Computed values

InCdPS in Pmn2<sub>1</sub>, temperature: 300 by HSE -> phonon thermal conductivity along c at room temperature from Boltzmann transport calculations with the HSE06 hybrid functional 18.02 W/(m K)
CrN2 in P63/mmc, temperature: 300 by HSE -> phonon thermal conductivity along c at room temperature from Boltzmann transport calculations with the HSE06 hybrid functional 241.57 W/(m K)
Ti4WO11 in C2, temperature: 300 by HSE -> phonon thermal conductivity along c at room temperature from Boltzmann transport calculations with the HSE06 hybrid functional 3.22 W/(m K)
BeGeN<sub>2</sub> in P-4m2, temperature: 300 by HSE -> phonon thermal conductivity along c at room temperature from Boltzmann transport calculations with the HSE06 hybrid functional 69.25 W/(m K)
Bi5V3O15 in P1, temperature: 300 by HSE -> phonon thermal conductivity along c at room temperature from Boltzmann transport calculations with the HSE06 hybrid functional 0.89 W/(m K)
WSrBa<sub>2</sub>O<sub>6</sub> in P2<sub>1</sub>/c, temperature: 300 by HSE -> phonon thermal conductivity along c at room temperature from Boltzmann transport calculations with the HSE06 hybrid functional 0.98 W/(m K)
Zr<sub>2</sub>Hf<sub>2</sub>HgSr<sub>2</sub>BaO<sub>12</sub> in C2, temperature: 300 by HSE -> phonon thermal conductivity along c at room temperature from Boltzmann transport calculations with the HSE06 hybrid functional 1.52 W/(m K)
luzonite-type In<sub>0.25</sub>Ga<sub>0.75</sub>As, temperature: 300 by HSE -> phonon thermal conductivity along c at room temperature from Boltzmann transport calculations with the HSE06 hybrid functional 25.30 W/(m K)